Computed values

Calculations on Sc on Hf's site next to Y on Zr's site in HfZrO4 (Pc) (an ordered alloy) with HSE (remark: shallow levels aren't counted) yield a lowest stable charge state of -2 e. With HSE, we obtain for a calcium dopant on a hafnium site (Ca_Hf) in baddeleyite-type hafnium oxide (remark: shallow levels aren't counted) a lowest stable charge state of -2 e. Calculations on Ba on Zr's site in monoclinic ZrO2 (P21/c) with HSE (remark: shallow levels aren't counted) yield a lowest stable charge state of -2 e.